We ran r2SCAN on a Ga atom (with a share of the trapped electrons; neighbours O at 1.86, 1.87 and 1.89 Å; nearest metal Zn at 2.50 Å; 1.62 Å from the defect) at an O vacancy (charge 0; the missing O was bonded to 2 In, 1 Ga and 1 Zn; nearest metals Zn at 1.5 Å, Ga at 1.6 Å, In at 2.3 Å, In at 2.6 Å and Zn at 3.8 Å) in low-density amorphous structure of InGaZnO₄ at 5.53 grams per cubic centimetre (remark: not checked against measurements; a learned potential made the glass; with the core hole its sign may differ) and found that its Ga 1s binding energy shift in the initial-state approximation, relative to the Ga mean in the pristine film is 0.05 eV and its initial-state Ga 1s core-level binding energy shift relative to the same atom in the defect-free structure is 0.10 eV.